Calculated properties

| crystal | system | theory | remark | average ICOHP of the H-Zr bonds for added H coordinated to 1 Zr [eV] | average covalent bond order ICOBI between H and Zr for newly added H bonded to 1 Zr |
|---|---|---|---|---|---|
| ZrN(100) surface carrying 2.4 adsorbed hydrogen atoms per nm², with no adsorbates beforehand | 0.84 nm² cell | r²SCAN+rVV10 | from a provisional projection | -3.61 | 0.70 |